reidite (zirconium orthosilicate), under biaxial strain of +1% in the (100) plane | PBEsol (remark: doubtful) | mean electron effective mass 3.38 m_e